Simulation summary

Q: What does r²SCAN give for Co9Ge4B2 in I-42m?
A: The volume is 10.7 Å³/atom.

Task: estimate the r²SCAN result for LiRuO3 in R-3.
Answer: volume 10.6 Å³/atom